Calculations on Ta diffusion along the Σ5(310)[001] symmetric tilt GB in bcc Mo with DFT-PBEsol (remark: the same calculation in r2SCAN missed its lab check) yield a segregation energy from its most stable site in bulk Mo (negative if bound) of 0.03 eV.